CCa$_2$F$_2$N$_2$ [P-3m1]; DFT (r2SCAN); mean on site force constant (Ca): 134 N/m; mean on site force constant (C): 872 N/m; mean on site force constant (N): 493 N/m; mean on site force constant (F): 93 N/m
MgSnN$_2$ (magnesium tin nitride) [I-42d]; DFT (r2SCAN); mean on site force constant (Mg): 172 N/m; mean on site force constant (Sn): 361 N/m; mean on site force constant (N): 244 N/m
La$_4$LiNiO$_8$ [Cmmm]; r2SCAN+U; mean on site force constant (Li): 84 N/m; mean on site force constant (La): 186 N/m; mean on site force constant (Ni): 481 N/m; mean on site force constant (O): 146 N/m
Sb$_2$Sn$_2$Te$_5$ [P-3m1]; r2SCAN+rVV10; mean on site force constant (Sn): 47 N/m; mean on site force constant (Sb): 60 N/m; mean on site force constant (Te): 62 N/m
Al$_{10}$Ge$_2$O$_{19}$ [Cmc2$_1$]; DFT (r2SCAN); mean on site force constant (Al): 400 N/m; mean on site force constant (Ge): 553 N/m; mean on site force constant (O): 312 N/m
As$_2$MgO$_4$ [P4$_2$/mbc]; DFT (r2SCAN); mean on site force constant (Mg): 200 N/m; mean on site force constant (As): 369 N/m; mean on site force constant (O): 225 N/m
Au$_2$Nb$_3$ [I4/mmm]; DFT (r2SCAN); mean on site force constant (Nb): 172 N/m; mean on site force constant (Au): 124 N/m
LiN$_3$ (lithium azide) [C2/m]; DFT (r2SCAN); mean on site force constant (Li): 36 N/m; mean on site force constant (N): 711 N/m
full-Heusler AlFe$_2$Nb [Fm-3m]; DFT (r2SCAN); mean on site force constant (Fe): 215 N/m; mean on site force constant (Nb): 280 N/m; mean on site force constant (Al): 184 N/m
Ho$_2$Se$_3$ (holmium(III) selenide) [Fddd]; r2SCAN+rVV10; mean on site force constant (Ho): 129 N/m; mean on site force constant (Se): 103 N/m
Li2B3O4F3 [P212121]; DFT (r2SCAN); mean on site force constant (Li): 70 N/m; mean on site force constant (B): 606 N/m; mean on site force constant (O): 459 N/m; mean on site force constant (F): 199 N/m
Bi$_2$Cs$_3$K$_2$Rb [P3m1]; r2SCAN+rVV10; mean on site force constant (Cs): 19 N/m; mean on site force constant (Rb): 16 N/m; mean on site force constant (K): 21 N/m; mean on site force constant (Bi): 32 N/m
MgSe$_2$Sr [R-3m]; r2SCAN+rVV10; mean on site force constant (Sr): 90 N/m; mean on site force constant (Mg): 50 N/m; mean on site force constant (Se): 86 N/m
Na2Ni3(PO4)2(OH)2 [C2/m]; r2SCAN+U; mean on site force constant (Na): 31 N/m; mean on site force constant (Ni): 230 N/m; mean on site force constant (H): 261 N/m; mean on site force constant (P): 966 N/m; mean on site force constant (O): 343 N/m
cubic MnInCr<sub>4</sub>Se<sub>8</sub> [F-43m]; DFT (r2SCAN); mean on site force constant (Mn): 91 N/m; mean on site force constant (In): 122 N/m; mean on site force constant (Cr): 146 N/m; mean on site force constant (Se): 117 N/m
Fe$_6$Ge$_4$Sc [R-3m]; DFT (r2SCAN); mean on site force constant (Sc): 131 N/m; mean on site force constant (Fe): 141 N/m; mean on site force constant (Ge): 150 N/m
Al$_2$La$_4$O$_9$ [P2$_1$/c]; DFT (r2SCAN); mean on site force constant (La): 194 N/m; mean on site force constant (Al): 460 N/m; mean on site force constant (O): 187 N/m
Au$_2$GeNiO$_4$ [P2/m]; r2SCAN+U; mean on site force constant (Ni): 229 N/m; mean on site force constant (Au): 176 N/m; mean on site force constant (Ge): 368 N/m; mean on site force constant (O): 236 N/m
vuagnatite (AlCaHO$_5$Si); DFT (r2SCAN); mean on site force constant (Ca): 155 N/m; mean on site force constant (Al): 331 N/m; mean on site force constant (H): 191 N/m; mean on site force constant (Si): 704 N/m; mean on site force constant (O): 321 N/m
B$_{12}$MgSi$_2$ [Pnma]; DFT (r2SCAN); mean on site force constant (Mg): 121 N/m; mean on site force constant (Si): 322 N/m; mean on site force constant (B): 330 N/m
CrNbO$_4$ (chromium niobate) [I4$_1$md]; r2SCAN+U; mean on site force constant (Cr): 330 N/m; mean on site force constant (Nb): 412 N/m; mean on site force constant (O): 226 N/m
Al$_2$BiS$_4$ [P4/nnc]; DFT (r2SCAN); mean on site force constant (Bi): 94 N/m; mean on site force constant (Al): 207 N/m; mean on site force constant (S): 144 N/m
CrMgS$_4$Sc [Imma]; DFT (r2SCAN); mean on site force constant (Mg): 107 N/m; mean on site force constant (Sc): 146 N/m; mean on site force constant (Cr): 166 N/m; mean on site force constant (S): 134 N/m
CoMg$_{14}$O$_{16}$V [P4/mmm]; r2SCAN+U; mean on site force constant (Mg): 187 N/m; mean on site force constant (Co): 200 N/m; mean on site force constant (V): 295 N/m; mean on site force constant (O): 197 N/m
B$_4$Co$_2$Ta [Immm]; DFT (r2SCAN); mean on site force constant (Ta): 412 N/m; mean on site force constant (Co): 226 N/m; mean on site force constant (B): 252 N/m
FeO$_4$V$_2$ [I4$_1$/a]; r2SCAN+U; mean on site force constant (Fe): 142 N/m; mean on site force constant (V): 301 N/m; mean on site force constant (O): 204 N/m
BrCuGaI$_3$ [P1]; r2SCAN+rVV10; mean on site force constant (Cu): 50 N/m; mean on site force constant (Ga): 151 N/m; mean on site force constant (I): 78 N/m; mean on site force constant (Br): 74 N/m
Cr2Se3 [P-31c]; DFT (r2SCAN); mean on site force constant (Cr): 149 N/m; mean on site force constant (Se): 123 N/m
BaGe4O9 [P321]; DFT (r2SCAN); mean on site force constant (Ba): 79 N/m; mean on site force constant (Ge): 538 N/m; mean on site force constant (O): 284 N/m
GeO$_4$PbSr [P2$_1$2$_1$2$_1$]; DFT (r2SCAN); mean on site force constant (Sr): 112 N/m; mean on site force constant (Pb): 132 N/m; mean on site force constant (Ge): 570 N/m; mean on site force constant (O): 203 N/m
S$_4$Sc$_2$Zn thiospinel; DFT (r2SCAN); mean on site force constant (Zn): 89 N/m; mean on site force constant (Sc): 143 N/m; mean on site force constant (S): 126 N/m
C$_{12}$H$_{16}$AgBF$_4$N$_4$O$_2$ [P-4]; r2SCAN+rVV10; mean on site force constant (Ag): 52 N/m; mean on site force constant (B): 595 N/m; mean on site force constant (C): 840 N/m; mean on site force constant (O): 458 N/m; mean on site force constant (N): 681 N/m; mean on site force constant (H): 226 N/m